{"compound": "Ti3AgAl4", "space_group": "P2/m", "system": "neutral missing Al atom (next to 2 Ag, 4 Al and 6 Ti), vs. pure elements, 32 atoms/cell", "method": "r2SCAN", "E_f [eV]": 2.5}
{"compound": "NbPt3", "space_group": "I4/mmm", "system": "neutral missing Nb atom, supercell of 36 atoms, under platinum-rich conditions", "method": "BEEF-vdW", "remark": "doubtful: it includes the strain energy of another functional's geometry", "E_f [eV]": 0.5}
{"compound": "La5Ga2Sn", "space_group": "I4/mcm", "system": "neutral Ga-on-La antisite (14-fold site), 32-atom cell, from the pure elements", "method": "r2SCAN", "E_f [eV]": 0.6}
{"compound": "YPtPdIn", "space_group": "P-3m1", "system": "neutral antisite Y on the In sublattice (next to 6 Pd), vs. pure elements, 32 atoms/cell", "method": "AM05", "remark": "doubtful: it includes the strain energy of another functional's geometry", "E_f [eV]": -0.2}
{"compound": "CaAu2Si2", "space_group": "I4/mmm", "system": "neutral missing Au atom, vs. pure elements, 25 atoms/cell", "method": "r²SCAN+SOC", "E_f [eV]": 0.9}
{"compound": "TaNb7N5", "space_group": "Amm2", "system": "neutral H interstitial, 26-atom cell, from the pure elements", "method": "PET-OMat-S (machine-learned potential)", "E_f [eV]": -0.4}
{"compound": "Ba2ZrRuO6", "space_group": "Fm-3m", "system": "neutral missing O atom, vs. pure elements, 30 atoms/cell", "method": "SevenNet-l3i5 (machine-learned potential)", "E_f [eV]": 4.1}
{"compound": "Ni5Sn", "space_group": "R32", "system": "neutral missing Ni atom (next to 10 Ni and 2 Sn), supercell of 24 atoms, under nickel-rich conditions", "method": "r2SCAN", "E_f [eV]": 1.1}
{"compound": "Ir7In", "space_group": "Fm-3m", "system": "neutral In vacancy, 32-atom cell, In-rich", "method": "r2SCAN", "remark": "doubtful", "E_f [eV]": 1.3}
{"compound": "Ga5Al2As7", "space_group": "Imm2", "system": "neutral missing Ga atom (site 1 of 3), vs. pure elements, 28 atoms/cell", "method": "r²SCAN+rVV10", "E_f [eV]": 3.8}
{"compound": "Y10In3Sn3", "space_group": "P-62m", "system": "neutral missing In atom, vs. pure elements, 32 atoms/cell", "method": "PET-OMat-S (machine-learned potential)", "E_f [eV]": 2.3}
{"compound": "Mg2BiO4", "space_group": "I41/amd", "system": "neutral missing O atom, vs. pure elements, 28 atoms/cell", "method": "HSE06", "remark": "doubtful: it includes the strain energy of another functional's geometry", "E_f [eV]": 0.6}